Simulation summary

Li4NH (space group C2/c), O substituting for N, 1 in 4 by PBEsol (remark: doubtful: it relaxed to a cell whose proportions differ from the given one's by over 8%) -> substitution energy E_sub -2.46 eV
ordered Ge1.5Si1.5N4 (space group P-6), Ga-for-Si substitution, sublattice concentration 1/6 by PBE+D3(BJ) (remark: doubtful: it includes the strain energy of another functional's geometry) -> substitution energy E_sub 3.68 eV
CdZnSeTe (space group P1), Cu-for-Zn substitution (next to 1 Se and 3 Te), sublattice concentration 1/6 by r²SCAN+D3(BJ)-ATM+SOC (remark: doubtful: it includes the strain energy of another functional's geometry) -> substitution energy E_sub 1.24 eV
delta′-NbN (space group P63/mmc), O substituting for N, 1 in 18 by LDA (remark: doubtful: it includes the strain energy of another functional's geometry) -> substitution energy E_sub -0.50 eV
TiSnS4 (space group P-3m1), P substituting for S (next to 3 Ti), under -0.8% of biaxial strain in the (0001) plane, 1 in 16 by PBE+D3(BJ) -> substitution energy E_sub 2.13 eV
Ga3Al2P3As2 (space group Cm), Si-for-Ga substitution (next to 4 As), sublattice concentration 1/9 by LDA -> substitution energy E_sub 1.43 eV
InGaAsSb (space group Pmm2), Pb substituting for Ga, 1 in 8 by PBE -> substitution energy E_sub 0.90 eV
TaNbO5 (space group P1), V substituting for Ta (site 3 of 3), 1 in 6 by PBEsol -> substitution energy E_sub 1.64 eV
γ-indium monoselenide, Si-for-In substitution (site 1 of 2), sublattice concentration 1/14 by PET-OMat-S+D3(BJ) (machine-learned potential) -> substitution energy E_sub 0.98 eV
ordered Mg0.5Cd0.5Te (space group P-4m2), Se-for-Te substitution, sublattice concentration 1/16 by LDA (remark: doubtful: it includes the strain energy of another functional's geometry) -> substitution energy E_sub -0.42 eV
ZrWCO (space group R3m), Hf-for-Zr substitution, sublattice concentration 1/7 by PBE (remark: doubtful: it includes the strain energy of another functional's geometry) -> substitution energy E_sub -0.26 eV
CuAu-I ordered In0.5Ga0.5As, Ge-for-As substitution, sublattice concentration 1/16 by PBE (remark: doubtful: it includes the strain energy of another functional's geometry) -> substitution energy E_sub 1.11 eV
ZrPtS2Se2 (space group P3m1), Ta-for-Zr substitution, sublattice concentration 1/4 by PET-OMat-S (machine-learned potential) (remark: doubtful: it includes the strain energy of another functional's geometry) -> substitution energy E_sub 1.72 eV
CaCu5-type YNi5, Ca-for-Y substitution, sublattice concentration 1/6 by r²SCAN (remark: doubtful: it includes the strain energy of another functional's geometry) -> substitution energy E_sub 1.32 eV
sanmartinite (zinc tungstate), Cu-for-Zn substitution, sublattice concentration 1/4 by MS2 (remark: doubtful: it includes the strain energy of another functional's geometry) -> substitution energy E_sub 1.89 eV
Hf2ZrC3 (space group P-3m1), Ti-for-Zr substitution, sublattice concentration 1/4 by SevenNet-l3i5 (machine-learned potential) -> substitution energy E_sub 0.27 eV